Calculated properties

At the AMSET without the carriers' screening of phonons (r²SCAN's bands fitted to HSE06's, with spin-orbit coupling) level, Cu2Ga2TeS3 in No. 5 shows a mobility of electrons at 900 K by AMSET of 108 cm²/(V s), a peak power factor with electrons at 900 K by AMSET of 8.0 μW/(cm K²), a Seebeck coefficient with 10¹⁹ electrons per cm³ at 900 K by AMSET of -232 μV/K, a peak figure of merit with electrons at 900 K for an assumed lattice of 0.53, a mobility of electrons at 900 K by AMSET along the second-best axis of 110 cm²/(V s) and a rate at which polar phonons scatter electrons in the pure crystal at 900 K of 65.5 per ps. According to r²SCAN, Sc2AsSe in No. 194 has a shear modulus of 59 GPa and a Young's modulus of 145 GPa. According to r²SCAN, TmCo2Ga3 in No. 191 has a volume of 15.1 Å³/atom. At the HSE06 level, AgInW2O8 in P2/c shows an electronic permittivity of 4.32, a lowest optical vibration at Γ of 51 cm⁻¹ and a highest vibration at Γ, with the longitudinal shift of 994 cm⁻¹. According to r²SCAN+rVV10, NaCa2PrF8 in No. 139 (remark: 4f moments left out) has a magnetic moment of 0.00 μB/atom. At the r²SCAN+U level, Ca2Fe7O11 in No. 12 shows a magnetic moment of 0.00 μB/atom. At the r²SCAN level, Mg2Ag5Cd5 in No. 12 shows a resistivity at 300 K of 5.4 μΩ cm. According to HSE06, In2IrO6 in No. 136 has a highest vibration at Γ, without the longitudinal shift, in HSE06 of 803 cm⁻¹, a strength of the strongest infrared line in HSE06 of 2870 km/mol per formula unit, a strength per volume of all the infrared lines in HSE06 of 94.55 km/mol per Å³, a share of the strongest infrared line in the strength of all, in HSE06 of 28 % and a frequency of the strongest infrared line in HSE06 of 597 cm⁻¹. At the the Bethe-Salpeter equation for an X-ray absorption spectrum (on r²SCAN's bands) level, alpha-NaVO3 in No. 15 (element: O, site: O3) (remark: at one of O's 3 sites) shows a cross-section at the first peak of the O K edge by the Bethe-Salpeter equation of 2.03 Mb. At the r²SCAN+U level, mullite-type Bi2Ga2Al2O9 shows a shear modulus of 66 GPa and a Young's modulus of 166 GPa. At the r²SCAN with independent particles and HSE06's gap, where absorption reaches 1 per μm level, MgZn4S5 in No. 156 shows a photon energy at which absorption reaches 1 per μm of 3.52 eV. At the r²SCAN+D4 level, Ge2SiSb3 in No. 12 shows a lattice thermal conductivity in r2SCAN with dispersion forces at 300 K in the best direction of 17.4 W/(m K). According to r²SCAN, Sc2HfN3 in Immm has a bulk modulus of 236 GPa. According to r²SCAN+rVV10, HgSn3SbAs in P21/m has a density of 7.90 g/cm³, an energy above competing phases of 69 meV/atom, a cohesive energy of 2.80 eV/atom and a states at Fermi level of 0.40 per eV per atom. According to r²SCAN+U, Zn2V3O8 in No. 186 has a bulk modulus of 163 GPa. According to r²SCAN, LaSnO in No. 129 (remark: without scattering by electrons; metallic, and in good metals electrons carry most of the heat; the lattice part leaves out scattering by electrons, so may be too high) has an electronic thermal conductivity by Wiedemann Franz at 300 K of 16.00 W/(m K), a lattice thermal conductivity along a at 300 K by the Boltzmann equation in r2SCAN of 3.79 W/(m K), a lattice thermal conductivity along b at 300 K by the Boltzmann equation in r2SCAN of 3.79 W/(m K), a lattice thermal conductivity along c at 300 K by the Boltzmann equation in r2SCAN of 0.86 W/(m K), a mean lattice thermal conductivity with one isotope of each element at 300 K by the Boltzmann equation in r2SCAN of 2.82 W/(m K) and a lattice thermal conductivity in its best direction at 300 K by the Boltzmann equation in r2SCAN of 3.79 W/(m K).